Simulation summary

Q: What does r2SCAN meta-GGA give for a S atom occupying a P lattice site (site 4 of 6) in In₆AlP₆As in P1 (substitution level 1/12) (remark: doubtful)?
A: The substitution energy is 0.3 eV.

Task: estimate the r2SCAN meta-GGA result for the Nb₃Rh₇ (100) surface in C2/m (thickness t = 6.9 Å).
Answer: surface energy 2.5 J/m²